Calculated properties

polar orthorhombic Hf0.5Zr0.5O2 (S.G. 29, Pca21), 1.56% O site vacancies, uncompensated, polar-phase (111) in-plane lattice, ε∥ = 0%, this phase in its lowest-energy epitaxial orientation, single quasirandom Hf16Zr16O63 supercell
functional: HSE06 on r²SCAN+rVV10 geometries
remark: not checked against measurements
highest occupied state relative to that of the polar Pca2_1 film (anion alignment): -0.01 eV
conduction-band-minimum shift from the polar Pca21 film's value, anion-aligned: 0.00 eV

Al8SbAs7 [F-43m], Ge-for-Sb substitution (Ge_Sb), ordered alloy
functional: HSE06
remark: not checked against measurements
highest stable defect charge state: 0.00 e
q_min (lowest stable charge state): -1 e

Y:Hf0.5Zr0.5O2 in the antipolar Pbca phase, 12.5 cation% Y, with compensating V_O on 3.12% of O sites, polar-phase (001) in-plane lattice, ε∥ = -2%, this phase in its lowest-energy epitaxial orientation, single quasirandom Hf14Zr14Y4O62 supercell
functional: r2SCAN
remark: not checked against measurements
pseudocubic short-axis length: 4.988 Å
median of the three pseudocubic lattice parameters: 5.167 Å
length of the longest pseudocubic cell edge: 5.297 Å

missing O atom near the interface of amorphous Al2O3 with amorphous SiO2, 0.5 Å into the a-Al2O3 from interface 2
functional: r2SCAN
remark: one site in one model; a metastable level in HSE06; includes a wider rearrangement of the stack; the same calculation in HSE06 missed its lab check
thermodynamic transition level ε(+1/0) relative to the valence band maximum of amorphous Al2O3: 2.12 eV

O vacancy with 2 N in place of 2 O beside it near the interface of Al2O3 on GaN(0001), GaN(0001)/a-Al2O3, Ga face, interface 1, distance 0.8 Å into a-Al2O3
functional: HSE06
remark: one site in one model; a metastable level; the glass itself may hold the carrier; the defect moves or rebonds away from this site; includes a wider rearrangement of the stack; this method missed its lab check
E(+1/0) − EV, with EV of GaN: 0.55 eV

amorphous In-Ga-Zn-O (In:Ga:Zn = 5:1:6), Zn atom (with a share of the trapped electrons; neighbours O at 1.96, 2.07 and 2.07 Å; nearest metal Zn at 2.75 Å; 1.81 Å from the defect) at an O vacancy with one H 3.3 Å away (charge -1; as H on metal; the missing O was bonded to 2 In and 2 Zn; the metals nearest to the vacant site are In at 1.6 Å, Zn at 1.8 Å, Zn at 2.0 Å, Zn at 2.3 Å and Zn at 3.6 Å)
functional: LAK ΔSCF on r²SCAN geometries
remark: not checked against measurements; a learned potential made the glass; it may ionize in a larger cell; metals trap two of the electrons, and in HSE06 such forms are almost never as stable as charge +1; without the cell's charged background, about 0.2 eV higher per unit of positive charge
Zn 2p core-level shift (CLS) from the mean Zn binding energy in the pristine film: -0.23 eV

adsorbate-free Ir(111), C atom (bonded to H and 2 C, and to Ir of the surface; one of 4 alike) of intact adsorbed CoCp2, coverage = 0.98/nm2
functional: RPBE ΔSCF on r²SCAN+rVV10 geometries
remark: not checked against measurements; partly dissociated, with a bond stretched by over 18%; may be in another magnetic state
EB(C 1s) + Φ(adsorbate-free surface) − EB(C 1s of C bonded to 4 H in gas-phase CH4): -1.77 eV

antipolar orthorhombic (Pbca) ZrO2, clamped to the polar phase's (101) plane at -1% biaxial strain, in its own lowest orientation
functional: LDA
remark: not checked against measurements
pseudocubic short-axis length: 4.966 Å
median of the three pseudocubic lattice parameters: 5.020 Å
length of the longest pseudocubic cell edge: 5.204 Å

beta-Ga2O3, Fe-for-Ga substitution next to a H interstitial defect (Fe_Ga–H_i), Ga sublattice position coordinated by 6 O atoms, mean separation 2.00 Å, total spin magnetization 5 μB (charge state +1), 4 μB (charge state 0), metastable state of the +1 defect
functional: DD-r²SCAN
donor level (0/+1) above Ev: 3.86 eV
donor level (0/+1) below Ec: 1.68 eV

hydrogen-terminated germanium (110) with one Ge-H bond per top-layer atom, etch step (*Ge)(*GeH)2GeF + F2(g) → (*GeH)2GeF2 + *GeF (F2 breaking the Ge-Ge back bond), simulation cell of 1.36 nm²
functional: r²SCAN+rVV10
remark: its k-points omit Γ, so the gap may be too wide
highest occupied level of the slab relative to the vacuum level before reaction: -5.18 eV
slab LUMO energy vs. vacuum before the reaction step: -3.05 eV
slab HOMO energy vs. vacuum after reaction, with any gas-phase product removed: -5.69 eV
lowest unoccupied energy level of the slab relative to vacuum after the reaction step and removal of any gaseous product: -3.59 eV

amorphous In-Ga-Zn-O (In:Ga:Zn = 1:3:2), Zn atom (bonded to 4 O; 2.67 Å from the defect) at interstitial H (charge +1; as a hydroxyl; nearest metals Ga at 2.4 Å, In at 2.5 Å, In at 2.5 Å, Zn at 2.7 Å and Ga at 2.9 Å)
functional: r2SCAN
remark: such values missed their lab check; a learned potential made the glass
⁶⁷Zn NMR quadrupolar coupling parameter C_Q: 19.9 MHz
quadrupole asymmetry parameter η: 0.86

Al0.25Ga0.75N capped with Si3N4 on its polar surfaces, N atom (bonded to 4 Si at 1.75 to 1.99 Å; 2.8 Å from the defect's centre; 4.2 Å into the amorphous Si3N4 from the interface at the N face (000-1) of Al0.25Ga0.75N) at interstitial H (charge +1; 4.7 Å into the amorphous Si3N4 from the interface at the N face (000-1) of Al0.25Ga0.75N) in a stack
functional: PBEsol ΔSCF on HSE06 geometries
remark: atoms' shifts narrowly missed their lab check; one small model of the interface; includes this model's interface dipole
N 1s XPS chemical shift relative to the average binding energy inside defect-free Al0.25Ga0.75N: 1.80 eV
N 1s initial-state shift with respect to the average binding energy in the interior of the Al0.25Ga0.75N without the defect: 1.18 eV
ΔEB(N 1s), final-state component, referred to the average line inside the Al0.25Ga0.75N in the defect-free structure: 0.62 eV

β-Si3N4(0001) covered with NH2 (6.0 nm⁻²) and NH (6.0 nm⁻²), gain peak (mostly the antisymmetric deformation of CH3 bonded to C) in the infrared difference spectrum (after less before, reacting groups only, field normal to the surface, 20 cm-1 line width) of the step N-H* + Ru(EtCp)(dmpd) → N-Ru(EtCp)* + Hdmpd (dmpd = 2,4-dimethylpentadienyl), in-plane cell area of 1.5 nm²
functional: r²SCAN+rVV10
remark: such values missed their lab check in r2SCAN+rVV10; the product may have lower forms
wave number (harmonic): 1474 cm⁻¹

fluorinated bixbyite In2O3(111), with 3.4 F per nm², reaction InI2* + F* + SiI4(g) → InI3* + SiFI3(g) at a top In atom (originally bonded to 3 O and 3 F), 1.78 nm² cell
functional: RPBE//r²SCAN+rVV10
remark: not checked against measurements; a state may be metastable
ΔE of ligand uptake: -0.51 eV

HCl-mediated Ge–O cleavage of Ge(OH)F2-OSiH3 in water (cluster model for the oxide of SiGe), reactants plus 3 explicit H2O, preformed etchant complex conc. 1 M, associative mechanism
functional: LC-ωPBE-D3(BJ)/SMD//B3LYP-D4
remark: this method missed its lab check; another path, with a much lower barrier, may be taken instead
Gibbs free energy of activation ΔG‡ at 25 °C for the greatest climb from the reactants or any previously reached minimum: 34.3 kJ/mol
log10 of the Eyring rate constant per bond (s⁻¹) at 25 °C and 1 M preassociated etchant: 6.8

Ge3≡Ge• dangling bond near the GeO2/Ge(001) interface, 0.9 Å into the Ge from interface 1, total charge 0, reaction: Ge-H + HCl → Ge-Cl + H2
functional: r²SCAN + harmonic transition-state theory
remark: one path at one site in one model; only H's modes are counted; no tunnelling; not checked against measurements
forward H/D kinetic isotope effect at 125 °C: 2.2
forward H/D kinetic isotope effect at 400 °C: 1.8
reverse H/D kinetic isotope effect at 125 °C: 2.7
reverse H/D kinetic isotope effect at 400 °C: 2.2

SiH4/Si-terminated Mo3Si(110) with an I precoverage of 6.7 nm⁻², in-plane cell area 1.35 nm²
functional: optB88-vdW//rev-vdW-DF2
remark: the same calculation in rev-vdW-DF2 missed its lab check on clean surfaces; an adsorbed state may be short-lived; it binds differently on the clean surface
ΔΔE_ads vs. clean surface (positive = weaker binding): 1.01 eV

amorphous SiO2 surface bearing 4.1 OH per square nanometre, etch step (*O)3SiF + HF(g) + HF(g) → (*O)2SiF2 + *OH + HF(g) (HF breaking the Si-O back bond, with a second HF as the proton's relay), site with one Si atom initially bonded to one F (1.59 Å) and three O (1.60, 1.62, 1.63 Å), 1.45 nm² surface cell
functional: r²SCAN+rVV10
remark: this method missed its lab check on barriers; a higher saddle may lie on the way; one patch of a glass that a learned potential made; one site of one small amorphous model; the reference surface relaxed to a lower form; the surface is metastable, as it has a lower form
reaction barrier with respect to the adsorbed reactant: 1.06 eV
energy of the transition state relative to the isolated reactants: -0.16 eV
reverse reaction barrier with the products still adsorbed: 1.45 eV

adsorbed Al(C2H5)3 splitting into adsorbed Al(C2H5)2 and C2H5 on the η2-CuAl(001) slab (Al/Cu-terminated, axes b < c < a)
functional: RPBE//rev-vdW-DF2
remark: the saddle has no imaginary mode on a rigid slab; the top lies below the separated reactants or products
activation energy (Ea) relative to the adsorbed reactant state: -0.02 eV
ETS relative to the gas-phase reactant: -0.24 eV

wurtzite Zn0.67Mg0.33O with S on 4.17% of the anion sites, stress-free, one quasi-random Zn32Mg16O46S2 cell, uniform polarization reversal through the layered hexagonal structure
functional: LDA
remark: not checked against measurements
activation barrier for ferroelectric switching: 74.7 meV per formula unit
end-point energy difference of the switching path (final minus initial) at fixed dopant arrangement: 9.3 meV per formula unit
Ps along c (ΔP/2): 82.9 μC/cm2

ZnO, Cu-for-Zn substitution next to a S-for-O substitution (Cu_Zn–S_O), charge +1, spin 1, about Cs symmetry, nucleus: O with 1 Cu at 1.90 Å and 3 Zn at 2.02 to 2.03 Å, 1.9 Å from the atom with the most spin
functional: r²SCAN on HSE06 geometries
remark: another electronic state than HSE06's
quadrupolar coupling constant χ of oxygen-17: -3.71 MHz
Voronoi spin population of the atom: 0.214 electrons

wurtzite GaN [P63mc], Li on Ga's site next to Mg on Ga's site, charge -1, C1 but nearly Cs symmetry, local vibrational mode: the 2nd highest of 5, in a phonon gap
functional: r2SCAN
remark: its lab check passed, but had no case like this; a nearby empty level may soften the modes too much
Δω_harm (⁷Li → ⁶Li at the defect): 10.0 cm⁻¹

reactant complex of the gas-phase reaction Hf(N(CH3)2)3Cp + HOSiH2OSiH2OH → Hf(OSiH2OSiH2OH)(N(CH3)2)2Cp + HN(CH3)2, singlet; path: direct proton transfer from the second OH; second reactant: a molecular model of a pair of neighbouring silanols; surface modeled: silica
functional: ωB97X-D3(BJ)
entropy minus the summed entropies of the isolated reactants, all at 1 bar and 298 K: -251.6 J/(mol K)
N···Si separation in the additional bonding contact between the reactants: 1.96 Å
N–Si Mayer BO (additional inter-reactant bond): 0.61
Hirshfeld fragment charge (first reactant): 0.14 e

the reaction Ni(acac)2* → Ni(CH3C(O)CHC(CH2)O)(acac)* + H* on Ni/Si-terminated NiSi(111) precovered with 7.8 Ni per nm², 1.54 nm² cell, acac: acetylacetonate
functional: RPBE//rev-vdW-DF2
remark: it binds differently on the clean surface
change in transition-state energy from the clean surface, with both energies relative to the gas: 0.23 eV

HfZrO4 [Pc], Au-for-Hf substitution (Au_Hf), polar orthorhombic phase, Hf and Zr in alternate (001) planes, charge 0, spin 1/2, about C1 symmetry, nucleus: Zr with 7 O at 2.02 to 2.26 Å, 2.13 Å from the atom with the most spin
functional: DD-PBE0 on HSE06 geometries
Voronoi spin population of the atom: -0.006 electrons

rutile TiO2 [P42/mnm], Fe-for-Ti substitution (Fe_Ti), net magnetization 4 μB (q = +2), 3 μB (q = +1)
functional: HSE06
remark: one charge is never the lowest (negative U); the spin is unsure; depends on the cell's size; from an extrapolated curve; such values missed their lab check
E_rel (q = +2, from the q = +1 geometry): 0.74 eV
Huang–Rhys S of the final charge state +2 after a vertical transition at the geometry of charge state +1: 20

N on O's site near the interface of amorphous HfO2 on amorphous InGa3Zn2O8, 1.5 Å into the amorphous InGa3Zn2O8 from interface 1, at a site bonded to 2 Ga + 1 Hf
functional: HSE06
remark: one site in one model; its depth differs with its charge
net magnetic moment (spin only) in charge state +5: 0.00 Bohr magnetons
d(N–O), shortest bond of the N atom, q = +5: 1.202 Å
net atomic charge on the N atom from IAO population analysis, charge state +5: 0.32 e

bond-breaking step CH3CH2I* → CH3CHI* + hydrogen adatom on molybdenum (110) with a preadsorbed CH2CHCH2 density of 2.7 nm⁻², in-plane cell area 1.12 nm²
functional: rev-vdW-DF2
remark: the barrier may be too high, as the path starts above the reactants' lowest state; a reactant or product has no intact minimum; further bonds break past the saddle
breaking C-H bond distance at the TS: 1.44 Å
magnitude of the TS imaginary frequency with the slab atoms held fixed: 1048 cm⁻¹
Bader charge on the adsorbate in the transition state (net): -0.41 e
zero-point vibrational energy correction to the forward reaction barrier: -0.16 eV

clean GaAs(110) slab, surface Ga atom (bonded to 3 As, and to N of the adsorbate; 0.2 Å below the adsorbate-free surface's top heavy atom; one of 2 alike) beside intact adsorbed Sn(NMe2)4, coverage = 0.74/nm2
functional: PBEsol ΔSCF on r²SCAN+rVV10 geometries
remark: its lab check passed, but had no case like this; partly dissociated, with a bond stretched by over 18%
Ga 2p3/2 core-level shift with respect to the substrate line: -0.08 eV

adsorbate-free Ru(0001), Si atom (bonded to 4 Br) of intact adsorbed SiBr4, coverage = 0.99/nm2
functional: r²SCAN on r²SCAN+rVV10 geometries
remark: at best metastable, as a reacted form is lower
Si Bader charge (ground state): 2.19 e
final-state Bader charge of Si, including the core-hole charge: 0.92 e
change in adsorbate Bader electron population from the ground state to the core-hole state (overestimates electron transfer): 1.14

diffusion of the Si vacancy along the (211) twin boundary in C11b MoSi2
functional: r2SCAN
remark: not checked against measurements
E_seg relative to the same defect in bulk MoSi2 (negative = bound): -0.92 eV

4H-SiC, B-for-C substitution next to a Mg-for-Si substitution (B_C–Mg_Si), Si_h–C_k site pair, total magnetization 1 μ_B (q = 0) and 0 μ_B (q = -1)
functional: DD-r²SCAN
remark: one charge is never the lowest (negative U); such barriers missed their lab check, and real ones can be far lower
activation barrier for capture of a hole at charge -1, Marcus model: 0.15 eV